DFT results

At the GGA-PBE level, TiCd in P4/nmm shows an average DOS within approximately ±0.2 eV of the Fermi level of 0.617 states/eV per atom, an average v_F of 3.560 10⁵ m/s, a direction-averaged Drude plasma frequency of 4.163 eV, an in-plane Drude plasma frequency of 4.361 eV, a c-axis unscreened plasma energy of 3.736 eV and a ρ_0λ averaged over transport directions of 15.07 10⁻¹⁶ Ω m².
According to PET-OMat-S (machine-learned potential), ordered Cd0.5Hg0.5S0.5Te0.5 in P3m1, No. 156 (-1% biaxial strain parallel to (0001)) has a lowest zone-center optical phonon frequency (negative if imaginary) of 24.69 cm-1.
At the DFT-LDA level, Mo2W2TaHf in Imm2, No. 44 shows an average DOS within approximately ±0.2 eV of the Fermi level of 0.532 states/eV per atom.
According to optB88-vdW, a sheet of PtSSe has a calculated band-gap energy of 0.00 eV.